- α-cristobalite SiO$_{2}$(101) surface with 4.9 single silanol groups per nm², band of the antisymmetric Ti-Cl stretch of Cl bonded to Ti (mixed with the bend of OH bonded to Hf and Ti; skeletal bend at Ti bonded to three Cl and two O; the lower in wavenumber of 2 such; one mode per cell) at the reacting site after the step Hf-O-H* + TiCl4 → Hf-O-TiCl3* + HCl (earlier: HfCl4 binds at O-H and loses Cl as HCl, then H2O replaces the grafted group's Cl with OH, releasing HCl (three times)), cell covering 1.6 square nanometres: DFT-PBEsol (remark: such values missed their lab check in r2SCAN+rVV10; the product may have lower forms) harmonic frequency ω 445 1/cm
- β-Si$_{3}$N$_{4}$(0001) (NH$_{2}$: 6.0 nm⁻², NH: 6.0 nm⁻²), band of the antisymmetric N-C stretch of CH3 bonded to N (2 modes per cell) at the reacting site before the step N-Hf(NH2)(NMe2)2* + NH3 → N-Hf(NH2)2(NMe2)* + HNMe2 (earlier: Hf(NMe2)4 binds at N-H and loses NMe2 as HNMe2, then NH3 replaces the grafted group's NMe2 with NH2, releasing HNMe2), cell covering 1.5 square nanometres: DFT-PBEsol (remark: such values missed their lab check in r2SCAN+rVV10) harmonic freq. (intensity-weighted avg.) 1176 1/cm